{"formula": "Ta", "sg": "Im-3m", "case": "C trapped at a vacancy", "xc": "DFT-r2SCAN", "remark": "not checked against measurements", "log10 of the vacancies per host atom needed to trap half of the C (100 °C)": -6.8, "log10 of the vacancies per host atom needed to trap half of the C (400 °C)": -4.2, "log10 of the vacancies per host atom needed to trap half of the C (800 °C)": -3.0}
{"formula": "Cu", "sg": "Fm-3m, No. 225", "case": "C trapped at a vacancy", "xc": "RPBE on rescaled r²SCAN geometries", "remark": "not checked against measurements", "log10 of the vacancies per host atom needed to trap half of the C (100 °C)": -1.6, "log10 of the vacancies per host atom needed to trap half of the C (400 °C)": -1.4, "log10 of the vacancies per host atom needed to trap half of the C (800 °C)": -1.3}